According to DFT (LDA), InSc3Ag2 (space group P4/mmm) has a lowest optical-branch frequency at the BZ center (negative for an imaginary mode) of 79.25 cm^-1.

According to DFT-HSE06, Y2AsTe (space group R-3m) has a lowest optical-branch frequency at the BZ center (negative for an imaginary mode) of 120.7 cm^-1.

At the DFT-r2SCAN level, SnMgLi2S4 (space group P2/m) (on the lattice of Li2MgSnSe4) shows a lowest optical-branch frequency at the BZ center (negative for an imaginary mode) of -90.30 cm^-1.

At the r2SCAN+D3(BJ) level, AsSeBr (space group R3m) shows a lowest optical-branch frequency at the BZ center (negative for an imaginary mode) of 82.09 cm^-1.

At the PET-OMAD-S (machine-learned potential) level, ZnGaPdLa (space group R3m) shows a lowest optical-branch frequency at the BZ center (negative for an imaginary mode) of 88.04 cm^-1.

At the DFT-PBEsol level, Al5Ni4Co (space group P4/mmm) shows a lowest optical-branch frequency at the BZ center (negative for an imaginary mode) of 102.2 cm^-1, a phonon-limited in-plane resistivity ρab at room temperature of 7.655 μΩ cm, a ρc (phonon-limited, 300 K) of 8.226 μΩ cm, an electron-phonon coupling constant λ of 0.237 and an electron mean free path (EMFP) at room temperature of 16.65 nm.

At the DFT-r2SCAN level, ordered In0.2Ga0.2Al0.6N (space group R3m) shows a lowest optical-branch frequency at the BZ center (negative for an imaginary mode) of 78.81 cm^-1, an orientation-averaged phonon thermal conductivity at room temperature of 83.82 W/m·K, a κ_lat ⊥ c at room temperature of 110.0 W/m·K and an average lattice thermal conductivity of the isotopically pure crystal at room temperature of 86.22 W/m·K.

At the DFT-HSE06 level, Pt3PdSi2 (space group C222) shows a lowest optical-branch frequency at the BZ center (negative for an imaginary mode) of 87.06 cm^-1.

At the rev-vdW-DF2 level, CdK2SiSe4 (space group I-4) shows a lowest optical-branch frequency at the BZ center (negative for an imaginary mode) of 38.31 cm^-1.

At the r2SCAN+D3(BJ) level, CSe (space group Pnma) (at 1.5 GPa) (remark: doubtful) shows a lowest optical-branch frequency at the BZ center (negative for an imaginary mode) of -39.88 cm^-1.

According to SG4, ZnHg3Te4 (space group P-43m) has a lowest optical-branch frequency at the BZ center (negative for an imaginary mode) of 16.74 cm^-1.

According to HSE12s, molybdenum diphosphide (space group Cmc21) (-1.5% uniaxial strain along [100]) has a lowest optical-branch frequency at the BZ center (negative for an imaginary mode) of 229.4 cm^-1.

At the CHGNet 0.3.0+D3(BJ) (machine-learned potential) level, γ-nitrogen (N) (at 1 GPa) (remark: doubtful: it relaxed to a cell whose proportions differ from the given one's by over 8%) shows a lowest optical-branch frequency at the BZ center (negative for an imaginary mode) of 77.21 cm^-1.

At the PET-OMat-S (machine-learned potential) level, InAu2Al (space group P4/mmm) shows a lowest optical-branch frequency at the BZ center (negative for an imaginary mode) of 27.80 cm^-1.

According to SevenNet-l3i5 (machine-learned potential), SrAgO2 (space group P4/mmm) (-0.8% uniaxial strain along [001]) has a lowest optical-branch frequency at the BZ center (negative for an imaginary mode) of 85.85 cm^-1.

According to DFT-PBEsol, strontium aluminosilicate (space group P-3) has a lowest optical-branch frequency at the BZ center (negative for an imaginary mode) of 105.0 cm^-1, an orientation-averaged phonon thermal conductivity at room temperature of 6.045 W/m·K, a κ_lat ⊥ c at room temperature of 6.830 W/m·K, a phonon thermal conductivity along the c-axis at room temperature of 4.475 W/m·K and an average lattice thermal conductivity of the isotopically pure crystal at room temperature of 6.061 W/m·K.

At the DFT-r2SCAN level, CdZnGeSe4 (space group I-4) shows a lowest optical-branch frequency at the BZ center (negative for an imaginary mode) of 60.60 cm^-1, a relative permittivity εr (electronic contribution, averaged over directions) of 6.397 and a static refractive index n(0) averaged over directions of 2.529.

According to DFT-PBEsol, Al6As5Sb (space group P3m1) (+3% biaxial strain in the (0001) plane) has a lowest optical-branch frequency at the BZ center (negative for an imaginary mode) of 40.38 cm^-1, an orientation-averaged phonon thermal conductivity at room temperature of 32.18 W/m·K, a κ_lat ⊥ c at room temperature of 39.17 W/m·K and an average lattice thermal conductivity of the isotopically pure crystal at room temperature of 32.38 W/m·K.

According to DFT-PBEsol, InPd5 (space group P-62m) has a lowest optical-branch frequency at the BZ center (negative for an imaginary mode) of 85.98 cm^-1, a phonon-limited in-plane resistivity ρab at room temperature of 9.277 μΩ cm, a ρc (phonon-limited, 300 K) of 14.25 μΩ cm, an electron-phonon coupling constant λ of 0.211 and an electron mean free path (EMFP) at room temperature of 14.67 nm.

At the DFT-HSE06 level, Cd3PtBa (space group I4mm) shows a lowest optical-branch frequency at the BZ center (negative for an imaginary mode) of 51.88 cm^-1.

According to DFT-PBEsol, MoB3 (space group R-3m) (+2.4% biaxial strain in the (0001) plane, other dimensions held) has a lowest optical-branch frequency at the BZ center (negative for an imaginary mode) of 235.5 cm^-1.

According to DFT-PBEsol, open-framework Si (Si24) (space group Cmcm) (+0.5% biaxial strain in the (010) plane) has a lowest optical-branch frequency at the BZ center (negative for an imaginary mode) of 56.11 cm^-1.

According to GFN1-xTB (tight binding), In3HfN4 (space group Pm-3m) (-0.8% biaxial strain in the (110) plane) has a lowest optical-branch frequency at the BZ center (negative for an imaginary mode) of -199.9 cm^-1.

According to DFT-HSE06, Sn2PtFeNb2 (space group I-42d) (-3% biaxial strain in the (100) plane) has a lowest optical-branch frequency at the BZ center (negative for an imaginary mode) of 101.5 cm^-1.